Within RPA@PBEsol//r²SCAN+rVV10, the reaction HCl(g) → HCl(surface, split or whole) on Si(111), with one H on each top Si atom, after adsorbing 5.2 HCl per nm² (1.15 nm² cell) (remark: r2SCAN+rVV10 missed its lab check on metals; a rebuilt layer, which a real surface needn't reach) is found to have a ΔEr averaged over coverage from 0 to this value of -0.58 eV.